Simulation summary

[WC] SrPbTi₂O₆ [Pmm2, #25] (remark: doubtful): reciprocal of the direction-averaged inverse hole effective mass = 1.433 m_0
[PBEsol] α-YbH₂: lowest optical-branch frequency at the BZ center (negative for an imaginary mode) = 72.24 cm^-1, mean electronic dielectric constant ε∞ = 4.803